Simulation summary

1. amorphous SiO2 surface with 4.1 OH groups per nm², band of the Si-O stretch of OH bonded to Si (the lower in wavenumber of 2 such; one mode per cell) at the reacting site after the step O-H* + SiMe3(NMe2) → O-SiMe2(NMe2)* + CH4, simulation cell of 1.5 nm²: r2SCAN+rVV10 (remark: such values missed their lab check in r2SCAN+rVV10; one small patch, and a learned potential made the glass; noisy force constants; the product may have lower forms) harmonic frequency 940 1/cm
2. rearranged form of bare monoclinic HfO2(001), then modified (added HCl: 5.7 per nm²), recoil ejection of HfCl from the surface, kick along the outward normal to the group HfCl as a whole, which has 5 Hf-O and 1 Hf-Cl bonds to the surface and whose Hf lies 2.21 Å below the highest atom, 1.06 nm² cell at 0 K: r2SCAN molecular dynamics (remark: not checked against measurements; may be off, as the trajectory didn't conserve energy well; it passes close to another atom; the threshold for a recoil of one of its atoms alone could be quite different) ejection threshold energy, Hf leaving as HfCl2(OH)2 15.0 eV
3. bare NiSi(010), in the setting Pnma, whose b is the shortest axis, C atom (bonded to 3 H and C; one of 2 alike) of intact adsorbed SiH3(NEt2), coverage 0.89 per nm²: RPBE ΔSCF on r2SCAN+rVV10 geometries (remark: its lab check passed, but had no case like this; the thin slab distorts; the surface is metastable, as it has a lower form) C 1s core-level binding energy (CLBE, Fermi-level reference, aligned to one measured peak) 285.13 eV
4. TiAl (space group P4/mmm), free-standing 1.28 nm diameter [100] nanowire, indices of the four-atom cell, 32 atoms per repeat, as Al16Ti16: r²SCAN (remark: not checked against measurements; magnetic here, unlike the bulk, perhaps spuriously) excess energy with respect to bulk at 0 K 0.681 eV per atom, excess energy per unit nominal surface area at 0 K 2.18 J m⁻²
5. bare Ta(110), C atom (in C5H12AlO; bonded to 3 H and C) of reacted AlMe2(OiPr) (split into C5H12AlO (on Ta) and H (on Ta)), coverage 0.81 per nm²: RPBE ΔSCF on r2SCAN+rVV10 geometries (remark: its lab check passed, but had no case like this; other products may be lower) C 1s core-level binding energy (CLBE, Fermi-level reference, aligned to one measured peak) 285.23 eV
6. F-43m ZnTe host with gallium incorporated at 1.56% of the zinc lattice positions (2.8×10²⁰ cm⁻³), neutral dopant repeated periodically, cell clamped at the dopant-free r2SCAN+rVV10 lattice, SO coupling ignored: TASK on r2SCAN geometries (remark: not checked against measurements) gallium character of the conduction band edge 0.7 %, energy of the minority-spin conduction band edge relative to the majority-spin edge 0.014 eV
7. SiH2 adsorbed at 2.9 PF3 nm⁻² precoverage on the Ni-terminated δ-Ni2Si(100) surface (axes b<a<c), A = 1.05 nm²: rev-vdW-DF2 (remark: the layer rearranges into a higher form than its reference, and a lower one may exist) Bader charge on the adsorbate (net) 0.24 e, ΔΦ_ads -0.08 eV, highest harmonic wavenumber of the adsorbate 2100 1/cm
8. beta-Ga2O3, Pt on the Ga site (Pt_Ga), charge 0, spin 1/2, on the Ga site with 6 O at a mean 2.00 Å, about C1 symmetry, nucleus: O with 2 Ga at 1.81 to 1.89 Å and 1 Pt at 2.23 Å, 2.23 Å from the atom with the most spin: r2SCAN on HSE06 geometries ¹⁷O quadrupole coupling constant 4.75 MHz, net unpaired spin inside the atomic Voronoi polyhedron 0.168 electrons